Ca2YSbO6 (R-3)
functional: r2SCAN
E_f: -2.92 eV atom⁻¹

RbNdW2O8 (C2/c)
functional: r2SCAN
E_f: -2.76 eV atom⁻¹

Ti3Ge (I-4)
functional: LDA
E_f: -0.48 eV atom⁻¹

Cu3VO6 (Cmc21)
functional: r2SCAN+U
E_f: -1.27 eV atom⁻¹